First-principles data

Task: estimate the r²SCAN result for a film with its surfaces parallel to the (10-10) planes of RuZn2Si (with a thickness of about 10 Å, orientation given in the ordered crystal's own axes).
Answer: work function Φ 4.3 eV

Q: What does HSE give for a neutral O vacancy (3-fold site) in PdAgO2 [C2/m] (24-atom cell)?
A: The calculated maximum gap around the Fermi energy is 0.778 eV and the calculated energy of the lowest unoccupied state relative to the highest occupied state is 0.778 eV.

Task: estimate the vdW-DF-cx result for Sn4BiTe5 [R-3m].
Answer: mean density of states in a window of roughly ±0.4 eV centred on E_F 0.445 states/eV per atom

Q: What does r²SCAN give for cobalt replacing carbon (Co_{C}) in Ag2CO3 [P21/m] (substituted fraction x = 1/6) (remark: doubtful)?
A: The energy of substitution is 2.9 eV.

Task: estimate the r2SCAN+D3(BJ)+SOC result for Zr2Ta2Rh [I4/mmm].
Answer: cell volume per atom 18 Å^3/atom

Task: estimate the HSE result for the (010) surface of Hf5TaC6 [C2/m] (9.7 Å film) (remark: doubtful: it includes the strain energy of another functional's geometry).
Answer: specific surface energy 3.8 J/m^2

Task: estimate the GGA-PBEsol result for tellurium replacing germanium (Te_{Ge}) in α-GeSe (substituted fraction x = 1/16) (remark: doubtful: it includes the strain energy of another functional's geometry).
Answer: energy of substitution 1.5 eV

Q: What does r2SCAN+D3(BJ)-ATM give for nitrogen replacing oxygen (N_{O}) (site 2 of 2) in TiSn2O6 [P42/mnm] (substituted fraction x = 1/24)?
A: The energy of substitution is 4.7 eV.

Q: What does r2SCAN+SOC give for arsenic replacing sulfur (As_{S}) (site 3 of 4) in Cd5HgS4Te2 [P1] (substituted fraction x = 1/16) (remark: doubtful: it includes the strain energy of another functional's geometry)?
A: The energy of substitution is 2.0 eV.

Q: What does GGA-PBEsol give for HfTi2TaN4 [Pmm2]?
A: The mean density of states in a window of roughly ±0.4 eV centred on E_F is 0.396 states/eV per atom.

Q: What does HISS give for the Cs2PbSbH(010) surface [P21/m] (11.6 Å slab) (remark: doubtful: the gap is so narrow that the bands may be crossed or inverted)?
A: The calculated min. direct gap is 0.083 eV.

Task: estimate the GGA-PBEsol result for a neutral Ge interstitial in Sn2GeSi [Ama2] (32-atom cell).
Answer: mean density of states in a window of roughly ±0.4 eV centred on E_F 0.211 states/eV per atom